Task: estimate the r2SCAN on r2SCAN+rVV10 geometries result for a surface Ge atom (bonded to 3 Ge, and to N of the adsorbate; 0.6 Å below the adsorbate-free surface's top heavy atom; one of 2 alike) beside intact adsorbed Hf(NMe2)4 on bare Ge(100), with buckled dimers (p(2×2)) (coverage 0.78 per nm²).
Answer: Q_Bader of Ge (ground state) 0.30 e and Bader charge of Ge with the core hole (hole charge included) 0.09 e